Al2 As2 In1 P1 (P3m1), V_Al⁰ (site 3 of 4), 48-atom cell, from the pure elements; rev-vdW-DF2 (remark: doubtful: it includes the strain energy of another functional's geometry); ΔE_f: 4.15 eV
Al2 B1 Rh6 (Fm-3m), (111) slab, 13.5 Å film; HSE06 hybrid DFT; DOS near E_F (about ±0.2 eV): 0.520 states/eV per atom
Hf2 In3 Ti4 (C2/m), (100) slab, 20.7 Å film; HSEsol; E_vac − E_F: 3.96 eV
As1 Ge1 Sb1 Sr2 (P-1), (010) slab, 14.0 Å film; DFT (PBEsol); DOS near E_F (about ±0.2 eV): 0.144 states/eV per atom
F6 Sr1 Ti1 (Fm-3m); DFT (PBEsol); ΔE_f: -3.66 eV/atom
Co5 Te6 (R-3), (10-11) slab, 10.8 Å film; r2SCAN meta-GGA; average nearest-neighbour interatomic distance: 2.468 Å; distance between the top and bottom atomic planes of the slab: 9.698 Å; shortest interatomic contact: 2.380 Å
Al1 S3 Y4 (Cmmm), In_Al, 1 in 4; MS0; DOS near E_F (about ±0.4 eV): 0.340 states/eV per atom
As3 Ga4 In4 Sb5 (Pmm2), S_Sb (site 2 of 5), 1 in 10; r2SCAN meta-GGA (remark: doubtful); energy of substitution: -0.23 eV
C1 I2 Y2 (R-3m); HSE06+D3; average volume per atom: 27.2 A^3/atom
CmCd3O4 (Pm-3m); DFT (PBEsol); K_0: 137 GPa
In9GaSn2 (P4/mmm), neutral In-on-Sn antisite, 24-atom cell, from the pure elements; r2SCAN+rVV10; ΔE_f: -0.18 eV
In2 N6 Sc3 Y1 (P2/m), As_N (next to 4 In and 2 Sc), 1 in 12; r2SCAN meta-GGA; a: 5.884 Å; length of lattice vector b: 3.333 Å; length of lattice vector c: 8.106 Å; mean distance between the dopant and its 6 nearest neighbours: 2.536 Å; relative change in mean atomic volume: 6.624 %
In6P5As (C2), (100) surface, 6.3 Å film; DFT (PBEsol); electron affinity χ: 4.67 eV
GdInO3 (Pnma), (001) surface, 8.3 Å film; r2SCAN meta-GGA; highest spin moment of any atom: 6.928 μ_B
Ir1 Li1 Sb1 Sc1 (F-43m), (110) slab, 11.3 Å film; r2SCAN meta-GGA; surface energy γ: 1.14 J/m2
Co7Cu (Imm2), (100) surface, 3.7 Å film; DFT (PBEsol); theoretical band-gap energy: 0.00 eV
Ge2 Si8 V1 W4 (Fmm2), v_W⁰ (next to 1 Ge and 9 Si), 45-atom cell; DFT (PBEsol); DOS near E_F (about ±0.4 eV): 0.260 states/eV per atom
In3 N1 P1 Sb1 (Cm); r2SCAN meta-GGA; DOS near E_F (about ±0.4 eV): 0.157 states/eV per atom
S4 Sn1 Ta1 (C2/m); HSE06+D3(BJ); DOS near E_F (about ±0.4 eV): 0.270 states/eV per atom
Al1 Ga1 Pd1 Pt1 Zr2 (Amm2); r2SCAN meta-GGA; a: 5.848 Å; length of lattice vector b: 4.508 Å; length of lattice vector c: 7.812 Å; density ρ: 9.363 g/cm^3; average nearest-neighbour interatomic distance: 2.698 Å; Ga–neighbour distance averaged over the 11 closest atoms: 2.866 Å
C2 Mg1 (P42/mnm), (110) slab, 8.3 Å film; r2SCAN meta-GGA; VBM depth below vacuum: 6.53 eV
Ga1 In1 Se1 Te1 (P63mc), Pb_In, 1 in 8; rVV10 (remark: doubtful: the moment doesn't fit the electron count, so bands are partly filled on this k-mesh); total magnetic moment per cell: 0.558 μ_B; highest spin moment of any atom: 0.078 μ_B
SnNi2Se3 (P-3m1); DFT (PBEsol); DOS near E_F (about ±0.4 eV): 0.544 states/eV per atom; Voigt–Reuss–Hill shear modulus: 28.74 GPa; Young's modulus (Voigt–Reuss–Hill average): 75.67 GPa; C11: 120.9 GPa; C12: 52.32 GPa; C13: 49.93 GPa
Ca2 Pd1 Pt1 (Fm-3m), (110) slab, 9.7 Å film; optB88-vdW; surface energy γ: 0.99 J/m2
VSn4S5Se5 (P3m1); r2SCAN+D3(BJ); DOS near E_F (about ±0.4 eV): 0.235 states/eV per atom; spin polarization near the Fermi level: 60.88 %; highest spin moment of any atom: 1.637 μ_B
Sb1 Se4 Y5 (C2/m), P_Se (site 2 of 2), 1 in 20; r2SCAN meta-GGA; DOS near E_F (about ±0.4 eV): 0.452 states/eV per atom
Ag4 Se4 Si1 (Cm), (010) slab, 17.6 Å film; r2SCAN meta-GGA; theoretical minimum direct energy gap: 0.687 eV
ZrSeS (Imma); HSE06 hybrid DFT; average volume per atom: 25.0 A^3/atom
ZnHgGe2P3As (P1); DFT (PBEsol); density ρ: 5.553 g/cm^3; average nearest-neighbour interatomic distance: 2.376 Å; a: 5.607 Å; length of lattice vector b: 5.635 Å; length of lattice vector c: 6.752 Å; Hg–neighbour distance averaged over the 4 closest atoms: 2.535 Å
Cu1 Sc1 Se2 Sn1 Te1 (Cmcm), (110) slab, 11.3 Å film; HSE06 hybrid DFT; electron affinity χ: 4.21 eV
Nb1 S6 Sn1 V1 (P3m1); rVV10; ΔE_f: -0.82 eV/atom
P1 S2 Y3 (P-3m1), (11-20) slab, 7.8 Å film; MS-PBEl (remark: doubtful: it includes the strain energy of another functional's geometry); surface energy γ: 1.17 J/m2